compound & symmetry & system & method & remark & highest-frequency Γ mode without LO–TO splitting [1/cm] \\
\hline
TaVGa & #74 & +1% biaxial strain in (100), no Poisson relaxation & PBEsol & without LO-TO splitting & 392 \\